Crystal & Symmetry & System & Functional & Mean electron effective mass [m_e] \\
\hline
K2LaReN4 & I-4 & - & TM & 0.89 \\
SbCl5 & P21/c & - & rVV10 & 0.72 \\
InGaAl3P5 & R3m & +3.6% biaxial strain in the (0001) plane & r2SCAN meta-GGA & 0.17 \\
orthorhombic Cs$_{4}$Ag$_{2}$PBi & Amm2 & - & r2SCAN+rVV10 & 0.42 \\